Crystal	System	Method	Remark	Result
uncovered β-Ga2O3 (010) surface	ordered monolayer of the phosphonic acid C6H7O3P (R-PO(OH)2 → RPO3H* + H*, R = phenyl, H* on a surface anion), surface density 2.91 molecules per nm², 2 in each cell	rev-vdW-DF2	not checked against measurements; the uncoated surface has a lower, rebuilt form; protons moved, so the layer isn't quite the equation's product; includes a rearrangement of the surface	reaction energy per molecule (from the uncoated surface and the gas, negative if favourable) -4.02 eV; reaction energy per area (from the uncoated surface and the gas, negative if favourable) -11.7 eV/nm²
adsorbate-free GaN(10-10)	ordered monolayer of the phosphonic acid C6H6F9O3P (R-PO(OH)2 → RPO3H* + H*, R = 1H,1H,2H,2H-perfluorohexyl, H* on a surface anion), surface density 2.03 molecules per nm², 1 in each cell	BEEF-vdW on rev-vdW-DF2 geometries	not checked against measurements; protons moved, so the layer isn't quite the equation's product	reaction energy per molecule (from the uncoated surface and the gas, negative if favourable) -5.30 eV
bare (1-102) surface of α-Al2O3	ordered monolayer of the carboxylic acid C19H38O2 (R-COOH → RCOO* + H*, R = octadecyl, H* on a surface anion), surface density 4.11 molecules per nm², 1 in each cell	BEEF-vdW on rev-vdW-DF2 geometries	not checked against measurements	reaction energy per molecule (from the uncoated surface and the gas, negative if favourable) -3.66 eV
clean rutile SnO2(110) slab	ordered monolayer of the alcohol C18H38O (R-OH → RO* + H*, R = octadecyl, H* on a surface anion), surface density 2.33 molecules per nm², 1 in each cell	r²SCAN+rVV10 on rev-vdW-DF2 geometries	not checked against measurements; sensitive to the slab's thickness	reaction energy per molecule (from the uncoated surface and the gas, negative if favourable) -3.55 eV
4H-SiC (0001) bearing a single OH on each uppermost Si atom	ordered monolayer of the aminosilane C16H37NSi (O-H* + R-SiMe2(NMe2) → O-SiMe2R* + HNMe2, R = dodecyl), surface density 3.05 molecules per nm², 1 in each cell	optB88-vdW on rev-vdW-DF2 geometries	not checked against measurements; on the hexagonally stacked one of this polytype's two terraces; the reference surface relaxed to a lower form	reaction energy per molecule (from the uncoated surface and the gas, negative if favourable) -1.38 eV
pristine W(110)	ordered monolayer of the thiol C18H38S (R-SH → RS* + ½ H2, R = octadecyl), surface density 4.72 molecules per nm², 1 in each cell	r²SCAN+rVV10 on rev-vdW-DF2 geometries	not checked against measurements	reaction energy per molecule (from the uncoated surface and the gas, negative if favourable) -4.06 eV; work function of the uncoated surface 5.02 eV
pristine Ag(111)	ordered monolayer of the phosphonic acid C11H25O4P (R-PO(OH)2 → RPO3H* + ½ H2, R = 11-hydroxyundecyl), surface density 3.97 molecules per nm², 2 in each cell	rev-vdW-DF2	not checked against measurements	reaction energy per molecule (from the uncoated surface and the gas, negative if favourable) -2.03 eV; reaction energy per area (from the uncoated surface and the gas, negative if favourable) -8.1 eV/nm²; work function of the uncoated surface 4.80 eV
H-capped diamond(111), each top C atom bonded to exactly one H	ordered monolayer of the alkyne C14H26 (C-H* + R-C≡CH → C-CH=CHR*, R = dodecyl), surface density 4.56 molecules per nm², 1 in each cell	optB88-vdW on rev-vdW-DF2 geometries	not checked against measurements	reaction energy per molecule (from the uncoated surface and the gas, negative if favourable) -2.59 eV
bare CoSi2(111), ending in a Si-Co-Si trilayer	ordered monolayer of the thiol C6H6S (R-SH → RS* + ½ H2, R = phenyl), surface density 3.28 molecules per nm², 2 in each cell	BEEF-vdW on rev-vdW-DF2 geometries	not checked against measurements	reaction energy per molecule (from the uncoated surface and the gas, negative if favourable) -1.24 eV; work function of the uncoated surface 5.37 eV
bare monoclinic WO3(001)	ordered monolayer of the carboxylic acid C12H22O2 (R-COOH → RCOO* + H*, R = undec-10-enyl, H* on a surface anion), 1.84 molecules per nm², 1 per cell	BEEF-vdW on rev-vdW-DF2 geometries	not checked against measurements; protons moved, so the layer isn't quite the equation's product	reaction energy per molecule (from the uncoated surface and the gas, negative if favourable) -1.52 eV
pristine (10-10) surface of wurtzite ZnO	ordered monolayer of the sulfonic acid C4H10O3S (R-SO3H → RSO3* + H*, R = butyl, H* on a surface anion), surface density 2.39 molecules per nm², 2 in each cell	rev-vdW-DF2	not checked against measurements	reaction energy per molecule (from the uncoated surface and the gas, negative if favourable) -2.99 eV; reaction energy per area (from the uncoated surface and the gas, negative if favourable) -7.1 eV/nm²
pristine Rh(111)	ordered monolayer of the carboxylic acid C7H5F9O2 (R-COOH → RCOO* + ½ H2, R = 1H,1H,2H,2H-perfluorohexyl), surface density 3.22 molecules per nm², 2 in each cell	rev-vdW-DF2	not checked against measurements	reaction energy per molecule (from the uncoated surface and the gas, negative if favourable) -1.25 eV; reaction energy per area (from the uncoated surface and the gas, negative if favourable) -4.0 eV/nm²; work function of the uncoated surface 5.46 eV